Calculated properties

huntite-type neodymium gallium borate / r2SCAN / ΔE(VB1–VB2): 0.33 eV
Zr6InGa in Pm-3 / r2SCAN / number of electrons in occupied 4d states per Zr atom: 3.1 / occupied Zr 4d band centre relative to E_F: -1.51 eV / number of electrons in occupied 5s states per In atom: 1.1 / occupied In 5s band centre relative to E_F: -6.41 eV / number of electrons in occupied 5p states per In atom: 2.5 / occupied In 5p band centre relative to E_F: -2.39 eV